Computed values

G0W0@r2SCAN predicts that K2(ClO2)(ClO4) (space group P2_1/m) has a computed excess of the least direct gap over the band gap by G0W0, before the exciton of 0.00 eV.